Compound	Symmetry	Method	Debye temperature (elastic) [K]
Au₂Se	P-3m1	r2SCAN	166.3
SrZnGe₂O₆	R-3	PBEsol	462.2
Y₄SnBiS₂	P2/m	PBEsol	266.2
Mg2AgGaSeO3	Cm	PBEsol	304.1